Simulation summary

At the PBE0-D3(BJ)//ωB97X-D3(BJ) level, the gas-phase dissociation GeF4(NMe3) → GeF3(NMe3) + F (remark: not checked against measurements) shows a dissociation energy at 0 K of 5.06 eV.